Calculated properties

1. Sr2PtZn3 (Fmmm): r2SCAN meta-GGA average net Bader charge per Sr atom 1.37 e, average net Bader charge per Pt atom -1.51 e, average net Bader charge per Zn atom -0.41 e
2. La₂Ni₃PdSb₄ (lanthanum nickel palladium antimonide) (#115): r2SCAN meta-GGA C_abs/V of a small sphere in water (400–700 nm) 17 μm²/μm³, C_abs/V of a small sphere in water (700–1350 nm) 7.1 μm²/μm³
3. Ti8TaNb6 (R-3): r2SCAN meta-GGA nearest-neighbour Nb–Nb distance 2.77 Å, nearest-neighbour Ti–Ti distance 2.78 Å, Ti–Ta nearest-neighbor distance 2.84 Å
4. ScMgIr intermetallic (#107): r2SCAN meta-GGA C_abs/V of a small sphere in water (400–700 nm) 16 μm²/μm³, C_abs/V of a small sphere in water (700–1350 nm) 5.2 μm²/μm³
5. Ba₅(PO₄)₃Br (#176): r2SCAN meta-GGA B/G 2.10, longitudinal sound velocity vL 4.66 km/s, transverse speed of sound 2.52 km/s, average sound speed v_avg 2.81 km/s, Debye temperature TD 325 K, κ_min 0.81 W/m-K
6. URhSn intermetallic (#189): r2SCAN meta-GGA average net Bader charge per U atom 1.42 e, average net Bader charge per Rh atom -1.28 e, average net Bader charge per Sn atom -0.13 e
7. SrWN3 (P1): r2SCAN meta-GGA elastic shear modulus 60.3 GPa, Young's modulus of elasticity 154 GPa, Poisson's ratio ν 0.28, volumetric mass density 7.25 g/cm³, bulk modulus under hydrostatic loading 103 GPa, universal anisotropic index 1.1
8. Sr₃Cu₃Zn₂ intermetallic (#63): r2SCAN meta-GGA EFG Vzz (Zn) 5.42 ×10²¹ V/m², ηQ(Zn) 0.03, Zn NQCC (absolute value) 16.0 MHz, highest zero-field quadrupole resonance frequency of the Zn nuclei 4.80 MHz
9. SrAuScTe₃ (strontium gold scandium telluride) (#11): r2SCAN+rVV10 Au–Te nearest-neighbor distance 2.75 Å, Sc–Te nearest-neighbor distance 2.90 Å, Sr–Te nearest-neighbor distance 3.32 Å
10. LaThSe₂ (lanthanum thorium selenide) (#166): r2SCAN+rVV10 theoretical band gap in the presence of spin-orbit coupling 0.00 eV
11. Sc₄PtGaO (scandium platinum gallium oxide) (#63): r2SCAN meta-GGA partial DOS of Sc 3d states at EF per eV and Sc atom 0.76, partial DOS of Pt 5d states at EF per eV and Pt atom 0.13, partial DOS of Ga 4s states at EF per eV and Ga atom 0.012, partial DOS of Ga 4p states at EF per eV and Ga atom 0.20, partial DOS of O 2p states at EF per eV and O atom 0.018
12. SrCoNiGe₂ (strontium cobalt nickel germanide) (#119): r2SCAN meta-GGA Drude plasma frequency 3.28 eV, Fermi-surface rms average of vF 4.30 ×10⁵ m/s, product of electrical resistivity ρ and carrier mean free path λ 20.5 ×10⁻¹⁶ Ω m², lowest plasma frequency ωp 2.78 eV, maximum plasma frequency 3.51 eV, product of resistivity and electron mean free path along the most favourable axis 18.0 ×10⁻¹⁶ Ω m²